Simulation summary

We ran RPBE//r2SCAN+rVV10 on the reaction NH3(g) → NH2* + H* (dissociative adsorption; NH2 goes to the In atom and H to the N atom) at two bonded surface atoms (bare In and bare N) on InN(11-20) surface without adsorbates (surface supercell of 1.40 nm²) (remark: r2SCAN+rVV10 missed its lab check on barriers) and found that its activation energy from the adsorbed state is 1.14 eV, its E_TS relative to separated reactants is 0.23 eV and its E_a,rev is 1.03 eV.

When a near-interface oxygen interstitial in SiO2/4H-SiC(11-20) (7.4 Å into the 4H-SiC from interface 2, bonded to 1 C + 1 Si at charge 0, bonded to 4 Si at charge -2, Fermi level at the VBM of 4H-SiC, against O2 molecules) is calculated with HSE06 (remark: one site in one model; not checked against measurements), the formation energy of the defect with charge q = 0 is 1.03 eV, the formation energy of the defect with charge q = -1 is 4.54 eV and the formation energy of the defect with charge q = -2 is 6.24 eV.

When an O atom (bonded to 1 In and 3 Zn; 2.82 Å from the defect) at an O vacancy (charge +2; the missing O was bonded to 1 In and 3 Zn; nearest metals Zn at 1.9 Å, Zn at 2.1 Å, In at 2.5 Å, Zn at 2.6 Å and Zn at 3.1 Å) in a-In–Ga–Zn–O with cation ratio In:Ga:Zn = 2:1:3 is calculated with LAK on r2SCAN geometries (remark: such values missed their lab check; a learned potential made the glass), the C_Q(¹⁷O) is -1.60 MHz.

We ran HISS on Li on Al's site in alpha-Al2O3 (R-3c) (net spin 1 μB at charge +1 and 0 μB at charge 0) (remark: such barriers missed their lab check, and real ones can be far lower) and found that its E_b,p (classical, CC diagram, q = 0 before capture) is 0.01 eV and its Marcus activation energy for hole capture by the defect in charge state 0 is 0.02 eV.

We ran HSE06 at r2SCAN's lattice on Si on Hf's site in HfO2 (Pca21) (charge -1, C1 symmetry) and found that its interatomic distance d_Si–O from the defect Si, averaged over 3 adjacent O atoms is 1.688 Å.

We ran transition-state theory with Eckart tunneling on ωB97M-V//ωB97X-D3(BJ) on the gas-phase protolysis Mo((CH3)3CN)2(N(CH3)2)2 + N2H4 → Mo((CH3)3CN)2(N(CH3)2)(NH2NH) + HN(CH3)2 (remark: this method missed its lab check on rates) and found that its log₁₀ of the rate coefficient in cm³ molecule⁻¹ s⁻¹ at 100 °C in the high-pressure limit is -21.8, its log₁₀ of the rate coefficient in cm³ molecule⁻¹ s⁻¹ at 200 °C in the high-pressure limit is -20.6, its log₁₀ of the rate coefficient in cm³ molecule⁻¹ s⁻¹ at 300 °C in the high-pressure limit is -19.8 and its log₁₀ of the rate coefficient in cm³ molecule⁻¹ s⁻¹ at 400 °C in the high-pressure limit is -19.1.

When a parallel WSi2N4 bilayer sliding from AbBcBbA BcCaCcB to AbBcBbA CaAbAaC stacking (biaxial strain ε = +2%, site order: bottom to top, uppercase = anion) is calculated with LDA (remark: the same calculation in r2SCAN+rVV10 missed its lab check), the shear domain wall width (Frenkel-Kontorova model) is 7.19 nm.

We ran binary-encounter-Bethe (BEB) theory on G0W0 levels//ωB97X-D3(BJ) on gaseous ZnCl(NiPr2) (name: chloro(diisopropylamido)zinc) (remark: not checked against measurements) and found that its σ_ion (total, electron impact, 10 eV) is 0.328 Å², its σ_ion (total, electron impact, 12 eV) is 0.883 Å², its σ_ion (total, electron impact, 15 eV) is 3.44 Å², its σ_ion (total, electron impact, 20 eV) is 9.00 Å², its σ_ion (total, electron impact, 30 eV) is 17.1 Å² and its σ_ion (total, electron impact, 50 eV) is 24.0 Å².

We ran HSE06 on r2SCAN geometries on an In atom (bonded to 5 O at 2.06 to 2.31 Å) (the lower in coupling of 2 such) in a-In–Ga–Zn–O with cation ratio In:Ga:Zn = 4:1:1 (defect-free, melt-quenched sample 5) (remark: such values missed their lab check, which had only other elements; a learned potential made the glass) and found that its ¹¹⁵In NMR quadrupolar coupling parameter C_Q is -238 MHz.

When Ga-substituted polar orthorhombic ZrO2 with Ga on 12.5% of cation sites and 3.12% of the O sites vacant to compensate it (film orientation (111), biaxial strain 0%, alloy model: one Zr28Ga4O62 SQS, domain state: single, tensor axes: 1 = long axis, 3 = P direction from the fluorite reference) is calculated with LDA (remark: not checked against measurements; the polar phase is strongly distorted), the elastic stiffness constant C11 is 304 GPa, the elastic stiffness constant C22 is 371 GPa, the elastic stiffness constant C33 is 378 GPa, the elastic stiffness constant C23 is 132 GPa, the elastic stiffness constant C13 is 112 GPa and the elastic stiffness constant C12 is 142 GPa.

We ran r²SCAN on a Ga atom (bonded to 4 O; to 5 O without the defect; 1.95 Å from the defect) at an O vacancy (charge +2; the missing O was bonded to 2 Ga and 1 Zn; nearest metals Ga at 1.9 Å, Zn at 2.0 Å, Ga at 2.7 Å, Ga at 3.3 Å and Zn at 3.4 Å) in a-GaZnO (Ga:Zn = 1:1) (remark: such values missed their lab check; a learned potential made the glass) and found that its ⁷¹Ga QCC (C_Q) is -21.9 MHz and its η_Q is 0.70.

We ran G₀W₀@r2SCAN + r2SCAN relaxation energies on Bi on Y's site in YAl3N4 (Cm) (an ordered alloy) (remark: spin-orbit coupling matters here, and is left out; a charge may not be stable; the host's gap may be too narrow; not converged with the cell's size; not checked against measurements) and found that its transition level ε(0/-) measured from the VBM is 3.75 eV.